compound & symmetry & system & functional & remark & net spin on all the C atoms [electrons] & net spin on all the O atoms [electrons] & net spin on all the Si atoms [electrons] \\
\hline
4H-SiC & P63mc & vacancy of Si next to interstitial O, 4H polytype, charge +1, spin 1/2, on the hexagonal site of Si, about Cs symmetry & DFT-HSE06 & a lower, rearranged state exists & 0.90 & 0.04 & 0.06 \\